{"formula": "AlGaNP", "sg": "P3m1", "case": "(0001) plane strained biaxially by -1%", "xc": "DFT (LDA)", "strain perpendicular to the (0001) plane [%]": 0.606}
{"formula": "Bi₆PbTe₁₀", "sg": "R3̄m", "case": "(0001) plane strained biaxially by -2.25%", "xc": "PBE+D3(BJ)", "strain perpendicular to the (0001) plane [%]": 2.518}
{"formula": "Zn₅MgO₆", "sg": "P3m1", "case": "(0001) plane strained biaxially by +2%", "xc": "DFT-PBEsol", "strain perpendicular to the (0001) plane [%]": -2.177}
{"formula": "Bi₆Te₅Se", "sg": "P3m1", "case": "(0001) plane strained biaxially by -1%", "xc": "PBE+D3(BJ)", "strain perpendicular to the (0001) plane [%]": 1.148}